Calculated properties

Compound	Space group	Theory	Remark	Result
Nb	Im$\bar{3}$m	RPBE on rescaled r²SCAN geometries	not checked against measurements	bulk ballistic conductance per unit area along [1$\bar{1}$$\bar{1}$] at 300 K 1.84 ×10¹⁵ S/m²
Co	Fm$\bar{3}$m	RPBE on rescaled PBEsol geometries	not checked against measurements	bulk ballistic conductance per unit area along [1$\bar{2}$1] at 300 K 1.60 ×10¹⁵ S/m²
ScAl$_3$	Pm$\bar{3}$m	RPBE on rescaled r²SCAN geometries	not checked against measurements	bulk ballistic conductance per unit area along [110] at 300 K 0.562 ×10¹⁵ S/m²
Au	Fm$\bar{3}$m	PBEsol + non-self-consistent spin-orbit coupling on rescaled r²SCAN geometries	not checked against measurements	bulk ballistic conductance per unit area along [111] at 300 K 0.855 ×10¹⁵ S/m²